Calculated properties

Task: estimate the LAK result for cubic perovskite O3PbSn.
Answer: Poisson's ratio (Voigt–Reuss–Hill average) 0.270, polycrystalline P-wave velocity 5.697 km s⁻¹, aggregate shear-wave velocity VS 3.196 km s⁻¹ and Debye temperature from elastic constants 441.8 K

Q: What does DFT (r2SCAN) give for hexagonal Hf2O6PbSr [P-6m2] (using the PbSrPt2O6 cell parameters) (remark: doubtful)?
A: The hole effective mass mh* harmonically averaged over directions is 1.411 m_0.

Q: What does DFT (r2SCAN) give for tetragonal AsMo [I41md] (remark: without LO-TO splitting)?
A: The highest Γ-point phonon frequency is 286 cm^-1.

Task: estimate the HSE06@PBE result for orthorhombic O4SnZn2 [Pbam].
Answer: computed band gap 3.01 eV